First-principles data

r2SCAN+rVV10 predicts that polar orthorhombic (Pca21) HfO2 with Sc on 12.5% of the cation sites and compensating vacancies on 3.12% of the O sites ((001) film at 0% biaxial strain, one quasi-random Hf28Sc4O62 cell, single domain, axis 1 the long one and 3 along the polarization as counted from fluorite) (remark: not checked against measurements) has a second-order elastic constant C11 of 380 GPa, a second-order elastic constant C22 of 399 GPa, a second-order elastic constant C33 of 397 GPa, a second-order elastic constant C23 of 132 GPa, a second-order elastic constant C13 of 115 GPa and a second-order elastic constant C12 of 150 GPa.

rev-vdW-DF2 gives adsorbed Al(iPr-amd)(C2H5)2 on Ni2Al3(10-11) with Al termination (iPr-amd: N,N'-diisopropylacetamidinate) (remark: this method missed its lab check; some starts fell apart, so it may be short-lived) a chemisorption or physisorption energy (negative if bound) of -1.77 eV and a formation energy taking Al(s), CH4(g), NH3(g) and H2(g) as the reference states of 6.45 eV.